Computed values

fcc copper (ε_biax = -1.6% in the (001) plane) was studied in GFN1-xTB (tight binding), where its energy relative to the unstrained cell equals 1.637 meV/atom and its mean in-plane stress, positive in tension equals -1.192 GPa.
Within PBEsol, 4H-metallic silver (space group P6_3/mmc) ((0001) biaxial strain, ε∥ = -4.5%, ε⊥ = 0) (remark: doubtful) is found to have an energy relative to the unstrained cell of 74.02 meV/atom.